DFT results

initially clean Si(100)-p(2×2) with buckled dimers after adsorption of 10.2 Cl atoms per nm², lateral cell area of 1.18 nm²; rev-vdW-DF2//r²SCAN+rVV10 (remark: a rebuilt layer, which a real surface needn't reach; r2SCAN+rVV10 missed its lab check on level shifts); E_vac(modified) − E_vac(unmodified), each relative to the potential deep in the slab: 0.76 eV
amorphous HfO₂ surface with a starting OH density of 6.7 nm⁻², of which 3.3 nm⁻² has been replaced by chlorine, lateral cell area of 1.20 nm²; rev-vdW-DF2//r²SCAN+rVV10 (remark: a rebuilt layer, which a real surface needn't reach; one patch of a glass that a learned potential made); E_vac(modified) − E_vac(unmodified), each relative to the potential deep in the slab: 1.37 eV